a shorted capacitor of polar (Pca21) HfO2 (001) between Ti-ended TiN(111) electrodes, 8 cation planes thick, rock-salt TiN strained to fit the film, abrupt single-domain model, polarization counted from cubic fluorite, with 1/2 O added for each outermost cation at its top interface, polarized away from the top interface by r²SCAN+rVV10 (remark: not checked against measurements; includes any change in the interface's reconstruction) -> ΔE vs. stoichiometric interface (ref. O2, 0 K, no correction) -5.82 eV per O added
short-circuited RuAl(110)/Hf0.5Zr0.5O2(001)/RuAl(110) capacitor with a ferroelectric Pca2_1 film, 8 cation planes thick, ordered alloy, CsCl-type RuAl strained to fit the film, abrupt single-domain model, polarization counted from cubic fluorite, with 1/2 O added for each outermost cation at its top interface, polarized away from the top interface by spin-polarized r²SCAN+rVV10 on geometries relaxed without spin (remark: not checked against measurements; includes any change in the interface's reconstruction) -> ΔE vs. stoichiometric interface (ref. O2, 0 K, no correction) -3.66 eV per O added
shorted metal-ferroelectric-metal structure of Pca2_1 ZrO2(001) with Ti-terminated TiN(111) as top and bottom electrodes, 8 cation planes thick, rock-salt TiN strained to fit the film, abrupt single-domain model, polarization counted from cubic fluorite, with 1 O added for each outermost cation at its top interface, polarized away from the top interface by PBEsol on r²SCAN+rVV10 geometries (remark: not checked against measurements; includes any change in the interface's reconstruction) -> ΔE vs. stoichiometric interface (ref. O2, 0 K, no correction) -4.88 eV per O added
ferroelectric orthorhombic (Pca2_1) Hf0.5Zr0.5O2(001) sandwiched between short-circuited Si-terminated CoSi2(001) electrodes, 8 cation planes thick, ordered alloy, fluorite-type CoSi2 strained to fit the film, abrupt single-domain model, polarization counted from cubic fluorite, with 1 O added for each outermost cation at its top interface, polarized toward the top interface by LDA on r²SCAN+rVV10 geometries (remark: not checked against measurements; the electrode is strained by up to 5.1%; an electrode reconstructed; includes any change in the interface's reconstruction) -> ΔE vs. stoichiometric interface (ref. O2, 0 K, no correction) -4.71 eV per O added
wurtzite-phase AlN(0001) layer between two platinum (111) contacts held at the same potential, 8 cation planes thick, fcc Pt strained to fit the film, single domain, with 1/3 O added for each outermost cation at its top interface, polarized away from the top interface by RPBE on r²SCAN+rVV10 geometries (remark: not checked against measurements; an electrode reconstructed; an interface reacted; an electrode reconstructed in the reference capacitor; includes any change in the interface's reconstruction) -> ΔE vs. stoichiometric interface (ref. O2, 0 K, no correction) -2.31 eV per O added
a shorted capacitor of polar (Pca21) Hf0.5Zr0.5O2 (001) between Ta-ended TaN(111) electrodes, 8 cation planes thick, ordered alloy, rock-salt TaN strained to fit the film, abrupt single-domain model, polarization counted from cubic fluorite, with 1/2 O added for each outermost cation at its top interface, polarized away from the top interface by PBEsol on r²SCAN+rVV10 geometries (remark: not checked against measurements; an electrode reconstructed; an electrode reconstructed in the reference capacitor; includes any change in the interface's reconstruction) -> ΔE vs. stoichiometric interface (ref. O2, 0 K, no correction) -5.08 eV per O added